{"compound": "Si (silicon)", "space_group": "P2_1/m", "system": "(010) facet, H-passivated thin film, t = 7.7 Å", "method": "DFT-HSE06", "E_vac − E_VBM [eV]": 5.51}